{"formula": "AlN(0001)–NbZn₃ interface", "xc": "r2SCAN", "specific interface energy γ_i [J m⁻²]": 1.93}
{"formula": "Nb3Te on Si(110)", "xc": "r2SCAN", "specific interface energy γ_i [J m⁻²]": -0.02}
{"formula": "AlGaN₂(101̄0)–Sc₃Si₅ interface", "xc": "r2SCAN", "specific interface energy γ_i [J m⁻²]": -0.07}
{"formula": "Ni2Ge on SiGe(110)", "xc": "r2SCAN", "specific interface energy γ_i [J m⁻²]": 0.50}
{"formula": "H-terminated diamond(111)–Ti₂N interface", "xc": "r2SCAN", "specific interface energy γ_i [J m⁻²]": 1.54}
{"formula": "CdS(101̄0)–Ru₂Si interface", "xc": "r2SCAN", "specific interface energy γ_i [J m⁻²]": 1.28}
{"formula": "BeTe(110)–NbS interface", "xc": "r2SCAN", "specific interface energy γ_i [J m⁻²]": 0.00}
{"formula": "4H-SiC(0001)–PdSn₃ interface", "xc": "r2SCAN", "specific interface energy γ_i [J m⁻²]": 1.63}